With r2SCAN on r2SCAN+rVV10 geometries, we obtain for an F atom (bonded to B; one of 2 alike) of intact adsorbed BF3 on Ru(0001) surface with a 1/4 ML p(2×2) oxygen adlayer in hcp hollow sites (at a coverage of 0.99/nm²) a ground-state QTAIM charge of F of -0.84 e, a F Bader charge (core-hole state, incl. hole charge) of -0.01 e and an extra electrons in the adsorbate's Bader volumes with the core hole relative to the ground state (overestimate of charge transfer) of 0.20.
Calculations on an F atom (in C5HF6O2; bonded to C; one of 6 alike) of reacted hexafluoroacetylacetone (enol) (split into C5HF6O2 (on Zr) and H (on O)) on hydroxylated monoclinic ZrO2(-111), with 4.5 bridging OH per nm² (coverage 0.75 per nm²) with r2SCAN on r2SCAN+rVV10 geometries (remark: other products may be lower) yield a ground-state QTAIM charge of F of -0.68 e, a F Bader charge (core-hole state, incl. hole charge) of 0.06 e, an extra electrons in the adsorbate's Bader volumes with the core hole relative to the ground state (overestimate of charge transfer) of 0.08 and a spread of the F 1s initial-state shifts across like atoms (highest minus lowest) of 0.33 eV.
With r2SCAN, we obtain for interstitial F in Ir (space group Fm-3m) (most stable site, F next to 4 Ir) a partial charge on fluorine from Bader analysis of -0.64 e and a V_Bader(F) of 6.6 Å³.
With r2SCAN, we obtain for F on O's site next to interstitial H in wurtzite BeO (space group P63mc) (charge 0, atom: F with 2 Be at 1.55 to 1.56 Å, part of the defect) a F Bader charge q (ground state) of -0.93 e.
With r2SCAN on r2SCAN+rVV10 geometries, we obtain for an F atom (in CHF2; bonded to C; one of 2 alike) of reacted CF2 (turned into CHF2 (with H from the slab, on O)) on Si(100)-(2×1), with one OH and one H on each dimer, and every OH on the same side of the row (coverage 0.85 per nm²) (remark: other products may be lower) a ground-state QTAIM charge of F of -0.68 e, a F Bader charge (core-hole state, incl. hole charge) of 0.06 e, an extra electrons in the adsorbate's Bader volumes with the core hole relative to the ground state (overestimate of charge transfer) of 0.21 and a spread of the F 1s initial-state shifts across like atoms (highest minus lowest) of 0.07 eV.
Calculations on a surface F atom (bonded to Al; 0.3 Å above the adsorbate-free surface's top heavy atom) beside intact adsorbed NH3 on F-terminated amorphous Al2O3 (7.2 F nm⁻²) (at a coverage of 0.90/nm²) with r2SCAN on r2SCAN+rVV10 geometries (remark: one small patch, and a learned potential made the glass; the surface is metastable, as it has a lower form; a bond of the surface opens) yield a ground-state QTAIM charge of F of -0.86 e and a F Bader charge (core-hole state, incl. hole charge) of 0.00 e.
With r2SCAN on r2SCAN+rVV10 geometries, we obtain for an F atom (in C4HF5; bonded to C; F-C 1.32 Å; one of 2 alike) of reacted hexafluorobutadiene (split into C4HF5 (with H from the slab, on N) and F (with no bond to the surface)) on AlN(0001) with 75% NH2 and 25% NH3 on the top-layer Al sites (at a coverage of 1.00/nm²) (remark: the slab has an unscreened polarization field; other products may be lower) a ground-state QTAIM charge of F of -0.66 e, a F Bader charge (core-hole state, incl. hole charge) of 0.07 e, an extra electrons in the adsorbate's Bader volumes with the core hole relative to the ground state (overestimate of charge transfer) of 0.23 and a spread of the F 1s initial-state shifts across like atoms (highest minus lowest) of 0.14 eV.
Calculations on a surface F atom (bonded to Ti; level with the surface's top heavy atom; one of 6 alike) of fluorinated anatase TiO2(101), with 5.2 terminal F and 5.2 bridging F per nm² with r2SCAN on r2SCAN+rVV10 geometries yield a ground-state QTAIM charge of F of -0.56 e and a F Bader charge (core-hole state, incl. hole charge) of 0.06 e.
Calculations on an F atom (in C5HF6O2; bonded to C; F-C 1.33 Å; one of 2 alike) of reacted hexafluoroacetylacetone (enol) (split into C5HF6O2 (on Hf) and H (on O)) on bare monoclinic HfO2(-111) (coverage 0.76 per nm²) with r2SCAN on r2SCAN+rVV10 geometries (remark: other products may be lower) yield a ground-state QTAIM charge of F of -0.66 e, a F Bader charge (core-hole state, incl. hole charge) of 0.07 e and an extra electrons in the adsorbate's Bader volumes with the core hole relative to the ground state (overestimate of charge transfer) of 0.10.
Calculations on an F atom (in a molecule with no bond to the surface; bonded to H; accepting an H bond from O, donating an H bond to O) of intact adsorbed HF on a-SiO2 with OH coverage of 4.1 nm⁻² (at a coverage of 0.69/nm²) with r2SCAN on r2SCAN+rVV10 geometries (remark: one small patch, and a learned potential made the glass; the surface is metastable, as it has a lower form) yield a ground-state QTAIM charge of F of -0.80 e, a F Bader charge (core-hole state, incl. hole charge) of -0.01 e and an extra electrons in the adsorbate's Bader volumes with the core hole relative to the ground state (overestimate of charge transfer) of 0.13.
With r2SCAN, we obtain for calcium fluoride (space group Fm-3m) (fluorite structure) a Bader charge of F (on the site beside 4 Ca and 6 F) of -0.85 e and a Bader charge of Ca (on the site beside 8 F) of 1.69 e.
Calculations on an F atom (bonded to Al of the surface) of adsorbed atomic F on bare Al(111) slab (at a coverage of 0.91/nm²) with r2SCAN on r2SCAN+rVV10 geometries yield a ground-state QTAIM charge of F of -0.89 e, a F Bader charge (core-hole state, incl. hole charge) of -0.08 e and an extra electrons in the adsorbate's Bader volumes with the core hole relative to the ground state (overestimate of charge transfer) of 0.20.
With r2SCAN, we obtain for As on a lattice site complexed with F at an interstitial site in alpha-germanium (at the measured lattice, charge 0, atom: F with 4 Ge at 2.02 to 2.52 Å, part of the defect) a F Bader charge q (ground state) of -0.83 e.
With r2SCAN, we obtain for F at an interstitial site in iridium oxide (space group P4_2/mnm) (most favorable position, F surrounded by 2 Ir and 6 O atoms) a partial charge on fluorine from Bader analysis of -0.57 e and a V_Bader(F) of 8.3 Å³.
Calculations on fluorine trapped by the platinum vacancy in platinum dialuminide (space group Fm-3m) (F adjacent to 2 Al) with r2SCAN yield a partial charge on fluorine from Bader analysis of -1.01 e and a V_Bader(F) of 14.1 Å³.
Calculations on an F atom (bonded to Si, and to Ru of the surface) of intact adsorbed SiF4 on clean (110)-oriented RuAl surface (at a coverage of 1.00/nm²) with r2SCAN on r2SCAN+rVV10 geometries (remark: partly dissociated, with a bond stretched by over 18%; at best metastable, as a reacted form is lower) yield a ground-state QTAIM charge of F of -0.82 e, a F Bader charge (core-hole state, incl. hole charge) of -0.07 e and an extra electrons in the adsorbate's Bader volumes with the core hole relative to the ground state (overestimate of charge transfer) of 0.51.